Computed values

formula, space group, system, functional, remark, result
Mg6SnO8, Fm-3m, interstitial O, r2SCAN with HSE06 band edges, "further charges may be stable; The perfect crystal gains by a distortion that a defect or a carrier set off in another calculation, so it is probably unstable at 0 K, and these numbers are for the undistorted form", trap level Et − Ev (0/2+) 0.79 eV; trap depth Ec − Et (0/2+) 4.78 eV; trap level Et − Ev (-/0) 4.09 eV; trap depth Ec − Et (-/0) 1.49 eV; trap level Et − Ev (2-/-) 4.83 eV; trap depth Ec − Et (2-/-) 0.74 eV
Sn7GeO16, Immm, Sb on Ge's site, hybrid DFT (HSE06), -, trap level Et − Ev (0/+) 2.81 eV; trap depth Ec − Et (0/+) 0.02 eV
BaCuSF, P4/nmm, missing S atom, hybrid DFT (HSE06), further charges may be stable, trap level Et − Ev (0/2+) 0.76 eV; trap depth Ec − Et (0/2+) 2.00 eV
alpha-CaAlF5, -, substitutional La impurity at the Ca site, r2SCAN with HSE06 band edges, further charges may be stable, trap level Et − Ev (-/+) 8.53 eV; trap depth Ec − Et (-/+) 1.10 eV